Computed values

Ca4Te3I2 (C2/m) / r²SCAN+rVV10 / electron m* (∥ b): 0.29 m₀ / me* (16° from [100]): 0.45 m₀ / electron effective mass at 16° from the normal to the ab plane: 1.8 m₀
MnMgTe2 (P-4m2) / r²SCAN+rVV10 / me* in the ab plane: 1.3 m₀ / effective mass of electrons along the crystallographic c axis: 5.8 m₀
NbZrFeCaO7 (C2/c) / r²SCAN+U / me* (4° from [100]): 10 m₀ / electron m* (∥ b): 16 m₀
Cs2HPO3 (Pnma) / DFT-r2SCAN / conduction-band effective mass along a: 1.1 m₀ / electron m* (∥ b): 1.9 m₀ / effective mass of electrons along the crystallographic c axis: 3.7 m₀
Bi4GeS7 (Cm) / r²SCAN+rVV10 / electron m* (∥ b): 0.16 m₀ / me* (2° from [100]): 0.23 m₀ / electron effective mass at 2° from the normal to the ab plane: 1.8 m₀
MgY4Se7 (Cm) / r²SCAN+rVV10 / electron m* (∥ b): 0.31 m₀ / me* (6° from [100]): 0.67 m₀ / electron effective mass at 6° from the normal to the ab plane: 3.0 m₀
CuC3NH4I (P-1) / r²SCAN+rVV10 / effective electron mass at 24° to the a* axis: 2.5 m₀ / electron effective mass me* at 22° from c: 3.9 m₀ / effective electron mass along b*: 22 m₀
NaPTeO5 (P-1) / DFT-r2SCAN / electron effective mass me* at 17° to [110]: 1.1 m₀ / electron effective mass me* at 13° to [101]: 1.5 m₀ / electron effective mass me* at 4° to [011]: 2.9 m₀
C7H10I2N2OSe (P-1) / r²SCAN+rVV10 / me* (24° from [100]): 2.2 m₀ / electron effective mass me* at 4° to [101]: 11 m₀
V2PaInO8 (I-4) / DFT-r2SCAN / me* in the ab plane: 17 m₀ / effective mass of electrons along the crystallographic c axis: 36 m₀
lithium nickel borate (LiNiBO3) (P-1) / r²SCAN+U / me* at 3° from b: 5.5 m₀ / electron effective mass me* at 29° to [10−1]: 41 m₀
PaY2Na2S6 (C2/m) / r²SCAN+rVV10 / electron effective mass me* at 18° from c: 0.90 m₀ / electron m* (∥ b): 1.1 m₀ / effective electron mass at 18° to the a* axis: 1.2 m₀
C9H13N4NdO9 (P-1) / r²SCAN+rVV10 / conduction-band effective mass along a: 3.3 m₀
InSc2RbS4 (P-6m2) / DFT-r2SCAN / me* in the ab plane: 0.71 m₀ / effective mass of electrons along the crystallographic c axis: 4.3 m₀
K2SrI2Br2 (C2/m) / r²SCAN+rVV10 / electron m* (∥ b): 0.39 m₀ / conduction-band effective mass along a: 0.63 m₀ / me* (⊥ ab): 1.9 m₀
Zn2Ag2Cl7 (C2/m) / r²SCAN+rVV10 / electron m* (∥ b): 0.93 m₀ / effective electron mass at 11° to the a* axis: 4.7 m₀ / electron effective mass me* at 11° from c: 16 m₀